Simulation summary

compound & system & theory & remark & result \\
\hline
InGaZnO4 in the amorphous phase & O atom (bonded to 2 Ga and 1 Zn; 3.21 Å from the defect) at an O vacancy with one H 2.1 Å away (charge -1; as H on metal; the missing O was bonded to 1 Ga and 2 Zn; the metals nearest to the vacant site are Zn at 1.4 Å, Ga at 1.6 Å, Zn at 2.8 Å, Zn at 3.4 Å and Zn at 3.6 Å) & HSE06 on r2SCAN geometries & such values missed their lab check; a learned potential made the glass; metals trap two of the electrons, and in HSE06 such forms are almost never as stable as charge +1; the sign means little, as η is near 1 & ¹⁷O C_Q -3.08 MHz \\
non-crystalline In-Ga oxide of metal composition In:Ga = 1:5 & O atom (bonded to 4 Ga; to 3 Ga without the defect; 3.79 Å from the defect) at interstitial H (charge -1; as a hydroxyl; nearest metals Ga at 2.5 Å, In at 2.7 Å, Ga at 2.7 Å, Ga at 2.9 Å and Ga at 2.9 Å) & DFT (r2SCAN) & such values missed their lab check; a learned potential made the glass; metals trap two of the electrons, and in HSE06 such forms are almost never as stable as charge +1 & ¹⁷O C_Q 3.84 MHz; EFG asymmetry parameter η 0.18 \\
non-crystalline In-Ga oxide of metal composition In:Ga = 2:1 & O atom (bonded to 3 In and 1 Ga at 1.85 to 2.39 Å), defect-free, quenched sample 7 & r2SCAN with semicore states & such values missed their lab check; a learned potential made the glass & ¹⁷O C_Q 2.38 MHz \\
amorphous indium gallium zinc oxide with an atomic ratio of In:Ga:Zn = 2:1:3 & O atom (bonded to 2 In and 1 Zn at 1.98 to 2.12 Å), defect-free, quenched sample 3 & r2SCAN with semicore states & such values missed their lab check; a learned potential made the glass & ¹⁷O C_Q 4.91 MHz \\
non-crystalline Ga-Zn oxide of metal composition Ga:Zn = 1:5 & O atom (bonded to 1 Ga and 2 Zn; 2.87 Å from the defect) at an O vacancy (charge +2; the missing O was bonded to 4 Zn; nearest metals Zn at 2.1 Å, Zn at 2.4 Å, Zn at 2.6 Å, Zn at 3.0 Å and Ga at 3.2 Å) & DFT (r2SCAN) & such values missed their lab check; a learned potential made the glass; includes a lasting rearrangement of the glass & ¹⁷O C_Q 4.32 MHz; EFG asymmetry parameter η 0.24 \\
amorphous indium gallium zinc oxide with an atomic ratio of In:Ga:Zn = 2:3:1 & O atom (bonded to 1 In and 2 Ga; 2.72 Å from the defect) at an O vacancy holding two H (charge 0; as two H on metals; the missing O was bonded to 2 In and 2 Ga; nearest metals Ga at 2.2 Å, In at 2.3 Å, In at 2.4 Å, Ga at 2.5 Å and In at 3.4 Å) & DFT (r2SCAN) & such values missed their lab check; a learned potential made the glass & ¹⁷O C_Q -4.58 MHz; EFG asymmetry parameter η 0.89 \\
non-crystalline Ga-Zn oxide of metal composition Ga:Zn = 1:1 & O atom (bonded to 2 Ga and 1 Zn; 3.21 Å from the defect) at an O vacancy (charge +2; the missing O was bonded to 2 Ga and 1 Zn; nearest metals Ga at 2.7 Å, Ga at 3.2 Å, Ga at 3.3 Å, Zn at 3.4 Å and Ga at 3.5 Å) & HSE06 on r2SCAN geometries & such values missed their lab check; a learned potential made the glass; includes a lasting rearrangement of the glass; the sign means little, as η is near 1 & ¹⁷O C_Q -5.23 MHz \\
amorphous indium gallium zinc oxide with an atomic ratio of In:Ga:Zn = 1:3:6 & O atom (bonded to 3 Zn; 3.06 Å from the defect) at an O vacancy (charge +2; the missing O was bonded to 1 In and 3 Zn; nearest metals Zn at 2.0 Å, Zn at 2.0 Å, In at 2.4 Å, Zn at 2.5 Å and Zn at 2.9 Å) & HSE06 on r2SCAN geometries & such values missed their lab check; a learned potential made the glass & ¹⁷O C_Q 3.71 MHz \\
Ga2O3 in the amorphous phase & O atom (bonded to 3 Ga at 1.84 to 2.03 Å), defect-free, quenched sample 7 & r2SCAN with semicore states & such values missed their lab check; a learned potential made the glass & ¹⁷O C_Q 5.38 MHz \\
amorphous In2O3 & O atom (bonded to 3 In; 2.69 Å from the defect) at an O vacancy with one H 2.6 Å away (charge -1; as H on metal; the missing O was bonded to 4 In; the metals nearest to the vacant site are In at 1.8 Å, In at 2.1 Å, In at 2.3 Å, In at 3.0 Å and In at 3.9 Å) & DFT (r2SCAN) & such values missed their lab check; a learned potential made the glass; it may ionize in a larger cell; metals trap two of the electrons, and in HSE06 such forms are almost never as stable as charge +1 & ¹⁷O C_Q 3.67 MHz; EFG asymmetry parameter η 0.70 \\
amorphous In-Zn oxide (In:Zn = 1:5) & O atom (bonded to 4 Zn; 3.39 Å from the defect) at an O vacancy (charge 0; the missing O was bonded to 1 In and 3 Zn; nearest metals Zn at 1.7 Å, In at 1.8 Å, Zn at 2.1 Å, Zn at 2.2 Å and Zn at 3.2 Å) & HSE06 on r2SCAN geometries & such values missed their lab check; a learned potential made the glass; includes a lasting rearrangement of the glass & ¹⁷O C_Q 0.95 MHz \\
amorphous indium gallium zinc oxide with an atomic ratio of In:Ga:Zn = 1:4:1 & O atom (bonded to 3 Ga and 1 Zn; 2.31 Å from the defect) at an O vacancy holding one H (charge +1; as H on metal; the missing O was bonded to 1 In, 1 Ga and 2 Zn; nearest metals Zn at 1.9 Å, Zn at 1.9 Å, In at 2.2 Å, Ga at 2.5 Å and Ga at 3.6 Å) & DFT (r2SCAN) & such values missed their lab check; a learned potential made the glass & ¹⁷O C_Q 1.38 MHz; EFG asymmetry parameter η 0.57 \\
non-crystalline In-Zn oxide of metal composition In:Zn = 5:1 & O atom (bonded to 3 In; 2.85 Å from the defect) at interstitial H (charge +1; as a hydroxyl; nearest metals In at 2.5 Å, In at 2.6 Å, In at 2.7 Å, In at 2.8 Å and Zn at 2.9 Å) & DFT (r2SCAN) & such values missed their lab check; a learned potential made the glass & ¹⁷O C_Q 5.54 MHz; EFG asymmetry parameter η 0.62 \\
non-crystalline Ga-Zn oxide of metal composition Ga:Zn = 5:1 & O atom (bonded to 3 Ga; 3.61 Å from the defect) at interstitial H (charge -1; as a hydroxyl; nearest metals Ga at 2.4 Å, Ga at 2.5 Å, Ga at 2.5 Å, Ga at 2.7 Å and Ga at 2.9 Å) & LAK on r2SCAN geometries & such values missed their lab check; a learned potential made the glass; metals trap two of the electrons; includes a lasting rearrangement of the glass & ¹⁷O C_Q 4.76 MHz \\
non-crystalline In-Ga oxide of metal composition In:Ga = 1:1 & O atom (bonded to 3 In; 3.82 Å from the defect) at an O vacancy (charge +2; the missing O was bonded to 3 In and 1 Ga; nearest metals In at 2.4 Å, In at 2.4 Å, Ga at 2.5 Å, In at 2.6 Å and Ga at 3.1 Å) & LAK on r2SCAN geometries & such values missed their lab check; a learned potential made the glass; includes a lasting rearrangement of the glass & ¹⁷O C_Q 2.88 MHz \\
amorphous indium gallium zinc oxide with an atomic ratio of In:Ga:Zn = 2:1:2 & O atom (bonded to 1 In, 1 Ga and 2 Zn; 3.32 Å from the defect) at interstitial H (charge -1; as a hydroxyl; nearest metals Ga at 2.3 Å, Ga at 2.5 Å, Ga at 2.6 Å, Zn at 2.6 Å and In at 2.6 Å) & DFT (r2SCAN) & such values missed their lab check; a learned potential made the glass; metals trap two of the electrons, and in HSE06 such forms are almost never as stable as charge +1; includes a lasting rearrangement of the glass & ¹⁷O C_Q 2.34 MHz; EFG asymmetry parameter η 0.81 \\